| Formula | Space group | Case | Method | Surface energy γ [J/m^2] |
|---|---|---|---|---|
| ZrNiSb | Pnma | (112) surface, no spin | r2SCAN | 1.31 |